Simulation summary

r2SCAN with HSE06 band edges gives Ba at the Ga position in Al3 Ga1 P4 (space group P-43m) (ordered phase of the alloy) (remark: this method missed its lab check on levels) a zero-phonon energy for electron capture at a centre of charge 0 of 1.23 eV, a Franck–Condon shift for electron capture at charge 0 of 0.30 eV, a mean energy of the phonons coupled to electron capture by a center of charge 0 of 25 meV, a lower bound on the Huang–Rhys factor S for electron capture in charge state 0 of 12.1, a classical barrier for electron capture by multiphonon emission at a center of charge 0 of 0.72 eV and an emission bandwidth at room temperature for electron capture by a center of charge 0 of 0.30 eV.
HSE06 predicts that vanadium at the Al position in Al3 As4 In1 (space group P-43m) (ordered phase of the alloy) (remark: this method missed its lab check on levels) has a zero-phonon energy for hole capture at a centre of charge -1 of 1.43 eV, a Franck-Condon shift d$_{FC}$ for capture of a hole by a center of charge -1 of 0.17 eV, a ⟨ħω⟩ (h⁺ capture, initial q = -1) of 29 meV, a lower bound on the electron–phonon coupling strength (Huang–Rhys S) for hole capture at defect charge -1 of 5.9, a classical energy barrier for hole capture by multiphonon emission at charge -1 of 2.30 eV and a vertical emission energy for radiative hole capture by the -1 state of 1.25 eV.